Formula & Space group & Case & Method & Result \\
\hline
Ti2SiC MAX phase & - & spin-orbit: if heavy & r²SCAN & electrical resistivity due to phonon scattering at 300 K in the direction of highest conductivity (r²SCAN plus any spin-orbit coupling correction) 16.99 micro-ohm cm; maximum-to-minimum directional resistivity ratio from r2SCAN with any spin-orbit coupling correction 1.12; electron-phonon resistivity at 77 K in the Ziman approximation 1.91 micro-ohm cm; phonon-limited TCR at 300 K (r2SCAN, including any SOC correction) 0.413 % per K; Drude relaxation time at 300 K (r2SCAN, with any spin-orbit correction) 12.3 fs; plasma frequency (r2SCAN, with any SOC correction) 4.74 eV \\
CoNi3Si8 & Pm-3m, cubic & spin-orbit: if heavy & r²SCAN & electrical resistivity due to phonon scattering at 300 K in the direction of highest conductivity (r²SCAN plus any spin-orbit coupling correction) 7.87 micro-ohm cm; maximum-to-minimum directional resistivity ratio from r2SCAN with any spin-orbit coupling correction 1.00; phonon contribution to the resistivity at 77 K from Ziman's formula with the r2SCAN functional and any spin-orbit coupling (SOC) correction 0.75 micro-ohm cm; phonon-limited TCR at 300 K (r2SCAN, including any SOC correction) 0.417 % per K; Drude relaxation time at 300 K 27.5 fs; intraband plasma energy at the r2SCAN level 4.76 eV \\
Ca2BN2 & R-3m & spin-orbit: if heavy & r²SCAN & electrical resistivity due to phonon scattering at 300 K in the direction of highest conductivity (r²SCAN plus any spin-orbit coupling correction) 20.02 micro-ohm cm; maximum-to-minimum directional resistivity ratio from r2SCAN with any spin-orbit coupling correction 34.54; phonon contribution to the resistivity at 77 K from Ziman's formula with the r2SCAN functional and any spin-orbit coupling (SOC) correction 4.55 micro-ohm cm; phonon-limited TCR at 300 K (r2SCAN, including any SOC correction) 0.368 % per K; Drude relaxation time at 300 K (r2SCAN, with any spin-orbit correction) 27.8 fs; plasma frequency (r2SCAN, with any SOC correction) 2.44 eV \\
Zr3Zn4Al5 & Pmmm, orthorhombic & spin-orbit: if heavy & r²SCAN & electrical resistivity due to phonon scattering at 300 K in the direction of highest conductivity (r²SCAN plus any spin-orbit coupling correction) 8.14 micro-ohm cm; maximum-to-minimum directional resistivity ratio from r2SCAN with any spin-orbit coupling correction 1.18; electron-phonon resistivity at 77 K in the Ziman approximation 1.03 micro-ohm cm; phonon-limited TCR at 300 K (r2SCAN, including any SOC correction) 0.384 % per K; Drude relaxation time at 300 K (r2SCAN, with any spin-orbit correction) 20.0 fs; plasma frequency (r2SCAN, with any SOC correction) 5.22 eV \\
ZrTiN & Pmmn, orthorhombic & - & r²SCAN & electrical resistivity due to phonon scattering at 300 K in the direction of highest conductivity (r²SCAN plus any spin-orbit coupling correction) 28.65 micro-ohm cm \\
MoB2 & R-3m, rhombohedral & spin-orbit: if heavy & r²SCAN & electrical resistivity due to phonon scattering at 300 K in the direction of highest conductivity (r²SCAN plus any spin-orbit coupling correction) 5.79 micro-ohm cm; maximum-to-minimum directional resistivity ratio from r2SCAN with any spin-orbit coupling correction 2.78; phonon contribution to the resistivity at 77 K from Ziman's formula with the r2SCAN functional and any spin-orbit coupling (SOC) correction 0.70 micro-ohm cm; phonon-limited TCR at 300 K (r2SCAN, including any SOC correction) 0.496 % per K; Drude relaxation time at 300 K 34.0 fs; intraband plasma energy at the r2SCAN level 3.77 eV \\
ScCu2Al & Fm-3m, cubic & spin-orbit: if heavy & r²SCAN & electrical resistivity due to phonon scattering at 300 K in the direction of highest conductivity (r²SCAN plus any spin-orbit coupling correction) 13.41 micro-ohm cm; maximum-to-minimum directional resistivity ratio from r2SCAN with any spin-orbit coupling correction 1.00; phonon contribution to the resistivity at 77 K from Ziman's formula with the r2SCAN functional and any spin-orbit coupling (SOC) correction 2.16 micro-ohm cm; phonon-limited TCR at 300 K (r2SCAN, including any SOC correction) 0.366 % per K; Drude relaxation time at 300 K (r2SCAN, with any spin-orbit correction) 13.7 fs; plasma frequency (r2SCAN, with any SOC correction) 5.16 eV \\
TiCo4Be3 & P4/mmm, tetragonal & spin-orbit: if heavy & r²SCAN & electrical resistivity due to phonon scattering at 300 K in the direction of highest conductivity (r²SCAN plus any spin-orbit coupling correction) 8.60 micro-ohm cm; maximum-to-minimum directional resistivity ratio from r2SCAN with any spin-orbit coupling correction 1.17; electron-phonon resistivity at 77 K in the Ziman approximation 0.98 micro-ohm cm; phonon-limited TCR at 300 K (r2SCAN, including any SOC correction) 0.405 % per K; Drude relaxation time at 300 K (r2SCAN, with any spin-orbit correction) 27.0 fs; plasma frequency (r2SCAN, with any SOC correction) 4.36 eV \\
ScZrN2 & R-3m, rhombohedral & spin-orbit: if heavy & r²SCAN & electrical resistivity due to phonon scattering at 300 K in the direction of highest conductivity (r²SCAN plus any spin-orbit coupling correction) 12.97 micro-ohm cm; maximum-to-minimum directional resistivity ratio from r2SCAN with any spin-orbit coupling correction 1.08; phonon contribution to the resistivity at 77 K from Ziman's formula with the r2SCAN functional and any spin-orbit coupling (SOC) correction 0.72 micro-ohm cm; phonon-limited TCR at 300 K (r2SCAN, including any SOC correction) 0.476 % per K; Drude relaxation time at 300 K (r2SCAN, with any spin-orbit correction) 8.6 fs; plasma frequency (r2SCAN, with any SOC correction) 6.55 eV \\
Nb5S4 & I4/m, tetragonal & - & r²SCAN & electrical resistivity due to phonon scattering at 300 K in the direction of highest conductivity (r²SCAN plus any spin-orbit coupling correction) 76.15 micro-ohm cm \\
PdCuAl3 & Cmcm, orthorhombic & spin-orbit: if heavy & r²SCAN & electrical resistivity due to phonon scattering at 300 K in the direction of highest conductivity (r²SCAN plus any spin-orbit coupling correction) 7.70 micro-ohm cm; maximum-to-minimum directional resistivity ratio from r2SCAN with any spin-orbit coupling correction 1.20; electron-phonon resistivity at 77 K in the Ziman approximation 1.02 micro-ohm cm; phonon-limited TCR at 300 K (r2SCAN, including any SOC correction) 0.384 % per K; Drude relaxation time at 300 K (r2SCAN, with any spin-orbit correction) 18.9 fs; plasma frequency (r2SCAN, with any SOC correction) 5.62 eV \\
Ti5VBe2B10 & Amm2, orthorhombic & spin-orbit: if heavy & r²SCAN & electrical resistivity due to phonon scattering at 300 K in the direction of highest conductivity (r²SCAN plus any spin-orbit coupling correction) 9.80 micro-ohm cm; maximum-to-minimum directional resistivity ratio from r2SCAN with any spin-orbit coupling correction 1.38; phonon contribution to the resistivity at 77 K from Ziman's formula with the r2SCAN functional and any spin-orbit coupling (SOC) correction 0.37 micro-ohm cm; relative temperature coefficient of the electron-phonon resistivity, d(ln ρ)/dT, at 300 K 0.521 % per K; Drude relaxation time at 300 K (r2SCAN, with any spin-orbit correction) 36.7 fs; plasma frequency (r2SCAN, with any SOC correction) 3.48 eV \\
Rh3B2 & R-3c & spin-orbit: if heavy & r²SCAN & electrical resistivity due to phonon scattering at 300 K in the direction of highest conductivity (r²SCAN plus any spin-orbit coupling correction) 14.80 micro-ohm cm; maximum-to-minimum directional resistivity ratio from r2SCAN with any spin-orbit coupling correction 1.04; phonon contribution to the resistivity at 77 K from Ziman's formula with the r2SCAN functional and any spin-orbit coupling (SOC) correction 2.42 micro-ohm cm; phonon-limited TCR at 300 K (r2SCAN, including any SOC correction) 0.383 % per K; Drude relaxation time at 300 K 16.9 fs; intraband plasma energy at the r2SCAN level 4.39 eV \\
Mg2Cu & Fddd & spin-orbit: if heavy & r²SCAN & electrical resistivity due to phonon scattering at 300 K in the direction of highest conductivity (r²SCAN plus any spin-orbit coupling correction) 5.25 micro-ohm cm; maximum-to-minimum directional resistivity ratio from r2SCAN with any spin-orbit coupling correction 1.41; phonon contribution to the resistivity at 77 K from Ziman's formula with the r2SCAN functional and any spin-orbit coupling (SOC) correction 0.90 micro-ohm cm; phonon-limited TCR at 300 K (r2SCAN, including any SOC correction) 0.370 % per K; Drude relaxation time at 300 K (r2SCAN, with any spin-orbit correction) 23.4 fs; plasma frequency (r2SCAN, with any SOC correction) 5.76 eV \\
ScBeSi & P-6m2 & spin-orbit: if heavy & r²SCAN & electrical resistivity due to phonon scattering at 300 K in the direction of highest conductivity (r²SCAN plus any spin-orbit coupling correction) 11.81 micro-ohm cm; maximum-to-minimum directional resistivity ratio from r2SCAN with any spin-orbit coupling correction 1.45; phonon contribution to the resistivity at 77 K from Ziman's formula with the r2SCAN functional and any spin-orbit coupling (SOC) correction 0.82 micro-ohm cm; phonon-limited TCR at 300 K (r2SCAN, including any SOC correction) 0.431 % per K; Drude relaxation time at 300 K (r2SCAN, with any spin-orbit correction) 15.9 fs; plasma frequency (r2SCAN, with any SOC correction) 4.84 eV \\
Mg2NiCuGeP & Pmm2 & spin-orbit: if heavy & r²SCAN & electrical resistivity due to phonon scattering at 300 K in the direction of highest conductivity (r²SCAN plus any spin-orbit coupling correction) 16.09 micro-ohm cm; maximum-to-minimum directional resistivity ratio from r2SCAN with any spin-orbit coupling correction 1.34; phonon contribution to the resistivity at 77 K from Ziman's formula with the r2SCAN functional and any spin-orbit coupling (SOC) correction 2.39 micro-ohm cm; phonon-limited TCR at 300 K (r2SCAN, including any SOC correction) 0.376 % per K; Drude relaxation time at 300 K (r2SCAN, with any spin-orbit correction) 12.8 fs; plasma frequency (r2SCAN, with any SOC correction) 4.60 eV \\